orthorhombic CaRhSn2 in Cmcm; r²SCAN; mean Bader basin volume (Ca) 14.1 Å³; mean Bader basin volume (Rh) 23.2 Å³; mean Bader basin volume (Sn) 25.8 Å³
Sc5MgIr6 in Immm; r²SCAN; mean Bader basin volume (Sc) 9.3 Å³; mean Bader basin volume (Mg) 5.1 Å³; mean Bader basin volume (Ir) 23.9 Å³
orthorhombic KAgCu2Cl4 in I222; r2SCAN+rVV10; mean Bader basin volume (K) 19.9 Å³; mean Bader basin volume (Ag) 21.1 Å³; mean Bader basin volume (Cu) 16.5 Å³; mean Bader basin volume (Cl) 27.7 Å³
orthorhombic Ca3MgO4 in Cmmm; r²SCAN; mean Bader basin volume (Ca) 11.2 Å³; mean Bader basin volume (Mg) 5.3 Å³; mean Bader basin volume (O) 15.7 Å³
tetragonal Hf5AlSn2 in I4/mcm; r²SCAN; mean Bader basin volume (Hf) 18.0 Å³; mean Bader basin volume (Al) 21.0 Å³; mean Bader basin volume (Sn) 28.4 Å³
monoclinic C6H6Cl2FeN2S2 in C2/c; r2SCAN+rVV10; mean Bader basin volume (Fe) 10.4 Å³; mean Bader basin volume (C) 10.6 Å³; mean Bader basin volume (N) 12.4 Å³; mean Bader basin volume (H) 5.6 Å³; mean Bader basin volume (S) 22.1 Å³; mean Bader basin volume (Cl) 28.5 Å³
hexagonal Hf3CoPd2Zn3 in P-62m; r²SCAN; mean Bader basin volume (Hf) 14.3 Å³; mean Bader basin volume (Co) 17.0 Å³; mean Bader basin volume (Pd) 20.2 Å³; mean Bader basin volume (Zn) 15.5 Å³
Y2Al2GeSi in Amm2; r²SCAN; mean Bader basin volume (Y) 16.1 Å³; mean Bader basin volume (Al) 14.9 Å³; mean Bader basin volume (Ge) 28.7 Å³; mean Bader basin volume (Si) 29.0 Å³
YAuSe2 in Pc; r²SCAN; mean Bader basin volume (Y) 15.3 Å³; mean Bader basin volume (Au) 22.8 Å³; mean Bader basin volume (Se) 28.2 Å³
tetragonal Ca2Ag2Zn in P4/mbm; r²SCAN; mean Bader basin volume (Ca) 15.2 Å³; mean Bader basin volume (Ag) 30.9 Å³; mean Bader basin volume (Zn) 28.2 Å³
orthorhombic Au3GaAl in Pmmn; r²SCAN; mean Bader basin volume (Au) 22.9 Å³; mean Bader basin volume (Ga) 13.8 Å³; mean Bader basin volume (Al) 6.6 Å³
tetragonal SbICl8 in P41; r2SCAN+rVV10; mean Bader basin volume (Sb) 12.4 Å³; mean Bader basin volume (I) 26.2 Å³; mean Bader basin volume (Cl) 30.2 Å³
rhombohedral Ca2Pt3Sn in R-3m; r²SCAN; mean Bader basin volume (Ca) 13.3 Å³; mean Bader basin volume (Pt) 24.4 Å³; mean Bader basin volume (Sn) 19.8 Å³
Sr4LaO(BO3)3 in Cm; r²SCAN; mean Bader basin volume (Sr) 17.0 Å³; mean Bader basin volume (La) 19.3 Å³; mean Bader basin volume (B) 1.7 Å³; mean Bader basin volume (O) 17.0 Å³
monoclinic Sc2VC2 in C2/c; r²SCAN; mean Bader basin volume (Sc) 11.8 Å³; mean Bader basin volume (V) 13.4 Å³; mean Bader basin volume (C) 15.4 Å³
FrOsF6 in R-3; r²SCAN; mean Bader basin volume (Fr) 40.2 Å³; mean Bader basin volume (Os) 10.4 Å³; mean Bader basin volume (F) 16.5 Å³
CuHgUI6 in C2; r2SCAN+rVV10; mean Bader basin volume (Cu) 16.3 Å³; mean Bader basin volume (Hg) 27.2 Å³; mean Bader basin volume (U) 22.9 Å³; mean Bader basin volume (I) 45.0 Å³
Rb3Ge2TaO8 in P-3m1; r²SCAN; mean Bader basin volume (Rb) 25.2 Å³; mean Bader basin volume (Ge) 7.6 Å³; mean Bader basin volume (Ta) 8.9 Å³; mean Bader basin volume (O) 16.4 Å³
hexagonal Zr4SnC3 in P63/mmc; r²SCAN; mean Bader basin volume (Zr) 12.8 Å³; mean Bader basin volume (Sn) 28.9 Å³; mean Bader basin volume (C) 14.8 Å³
Ga7Sn in I4/mmm; r²SCAN; mean Bader basin volume (Ga) 18.7 Å³; mean Bader basin volume (Sn) 23.7 Å³
LiHgI in Cmcm; r2SCAN+rVV10; mean Bader basin volume (Li) 4.2 Å³; mean Bader basin volume (Hg) 43.9 Å³; mean Bader basin volume (I) 54.1 Å³
orthorhombic Ag2PtBr4 in Cmce; r2SCAN+rVV10; mean Bader basin volume (Ag) 20.3 Å³; mean Bader basin volume (Pt) 21.6 Å³; mean Bader basin volume (Br) 29.8 Å³
Sr2Ir4Ga3Ge in P-4m2; r²SCAN; mean Bader basin volume (Sr) 17.2 Å³; mean Bader basin volume (Ir) 24.5 Å³; mean Bader basin volume (Ga) 13.9 Å³; mean Bader basin volume (Ge) 16.1 Å³
hexagonal Bi2V3S6 in P63/mcm; r²SCAN; mean Bader basin volume (Bi) 34.6 Å³; mean Bader basin volume (V) 9.2 Å³; mean Bader basin volume (S) 22.5 Å³